DFT results

Formula; Case; Functional; Remark; d(Si–F), shorter of the two new bonds, product [Å]; dFS(Si-F), longer of two new bonds [Å]
(110)-oriented silicon in which every top surface atom carries one H atom; "etch step (*Si)(*SiH)SiF2 + F2(g) → (*Si)SiF3 + *SiHF (F2 breaking the Si-Si chain bond; once the site has reacted with 1 HF), simulation cell of 1.25 nm²"; r²SCAN+rVV10; the molecule's second half may instead land elsewhere or escape; 1.59; 1.61